Simulation summary

[r²SCAN] AlPt2Li [P2_1], (10-1) face: electron work function = 3.4 eV